Calculated properties

Within RPBE, the (010) surface of ThCo2Ni3 [Cmmm] is found to have a ΔE_N (RPBE) of -1.18 eV. SnMg₃Cs₂P₄ [Ibam, no. 72] was studied in r²SCAN+rVV10, where its shear modulus G equals 20 GPa and its Young's modulus equals 49 GPa. Within DFT-r2SCAN, Y2ZrO5 [P21/c] is found to have a density of 4.63 g/cc, an E_hull (compound itself excluded from the hull) of 37 meV atom⁻¹ and a cohesive energy of 7.33 eV per atom. Within DFT-r2SCAN, TiFe2Al5 [I4/mmm] is found to have a net magnetization of 0.56 μB per atom. Within DD-r²SCANH, TiCa₆O₈ [Fm3̄m, no. 225] is found to have a calculated Eg of 6.55 eV. YSb₃Se₆ [P2₁/m, no. 11] was studied in DFT-r2SCAN, where its calculated Eg equals 0.81 eV. An isolated Ni solute atom in Pd₁₅NiB₈ [Cm, no. 8] was studied in DFT-r2SCAN, where its dissolution energy of the dopant equals 0.12 eV, its enthalpy of solution of the dopant at saturation equals 0.55 eV, its ΔV per solute atom equals -4.2 Å3 and its solute-vacancy binding energy equals -0.18 eV. Within DFT-r2SCAN, Ni₄Co₃ [I4/mmm, no. 139] is found to have a V/N of 10.6 Å³ per atom. Ti₃Fe₇O₁₅ [Cc, no. 9] was studied in DFT-r2SCAN, where its site magnetic moment (max.) equals 3.71 Bohr magnetons, its μ_0M_s equals 0.00 T and its ferromagnetic stabilization energy relative to the lowest competing magnetic order equals -119 meV per magnetic atom. Within DFT-HSE06, Y₃O₄Br [Cmcm, no. 63] is found to have a calculated Eg^dir of 5.77 eV and a calculated band gap with SOC of 5.77 eV. VRuTe₃ [P2₁/m, no. 11] was studied in r²SCAN+rVV10, where its site magnetic moment (max.) equals 1.33 Bohr magnetons, its μ_0M_s equals 0.00 T, its spin polarization ratio at the Fermi energy (absolute value) equals 0.00 % and its ferromagnetic stabilization energy relative to the lowest competing magnetic order equals -7 meV per magnetic atom. alpha-calcium pentafluoroaluminate [C2/c, no. 15] was studied in HSEsol, where its net magnetization equals 0.00 μB per atom.